{"compound": "HfZrTi2Ir2", "space_group": "Imm2", "system": "1 + 1 superlattice", "method": "PBEsol+DMFT", "long-time d-shell moment in the paramagnet (maximum over sites) [μB]": 0.129, "largest instantaneous d-shell moment m_inst [μB]": 1.599, "quasiparticle mass enhancement factor m*/mb": 1.081}
{"compound": "Sc2InAlN4", "space_group": "Pm", "method": "WC", "remark": "doubtful", "harmonic average of the effective mass of holes over crystal directions [m_e]": 1.068}
{"compound": "tetragonal Ta3Fe2", "space_group": "I4/mmm", "method": "PBEsol+DMFT", "calculated energy gap [eV]": 0.00}
{"compound": "rhombohedral MgHf2C", "space_group": "R-3m", "method": "DFT-r2SCAN", "formation energy [eV per atom]": -0.58}